First-principles data

## Mn-Ir-Pt-Au compound MnIrPtAu (space group #47)
PET-OMat-S (machine-learned potential) results
remark: not the ground state
minimum optical phonon frequency ω_min at the Γ point (imaginary modes negative): 97.13 cm^-1

## Sr2SiO4 (space group I4/mmm)
PBEsol results
second-order elastic constant C13: 88.32 GPa
second-order elastic constant C33: 251.1 GPa
second-order elastic constant C44: 74.65 GPa
Poisson's ratio (Voigt–Reuss–Hill average): 0.247
longitudinal wave speed c_L in a polycrystal: 6.860 km/s
aggregate shear-wave velocity V_S: 3.975 km/s

## Zr4SeS3 (space group #107)
HSE06 results
calculated E_gap: 0.00 eV

## Li4CuSi (space group P4/mmm), on the lattice of Au4CuSi
WC results
calculated E_gap: 0.00 eV

## BaCoAsO6 (space group #149)
r2SCAN+rVV10 results
cell volume per atom: 13.2 Å^3/atom

## magnesium aluminum selenide MgAl2Se4 (space group #121)
rev-vdW-DF2 results
G_H: 19.32 GPa
E_Hill: 49.92 GPa
total-energy difference E − E_P-42m: -0.47 meV atom⁻¹
Poisson's ratio (Voigt–Reuss–Hill average): 0.292

## Mg-Hf-Ir-Zn compound MgHfIrZn (space group #216), constrained to the MgTiIrZn lattice
HSE06 results
calculated E_gap: 0.00 eV

## rubidium tin gallium fluoride RbSnGaF6 (space group #1), constrained to the RbSnAlF6 lattice
PBEsol results
remark: doubtful
average nearest-neighbor distance: 2.030 Å
⟨d_NN⟩ (Ga site, 6-fold coordination): 1.901 Å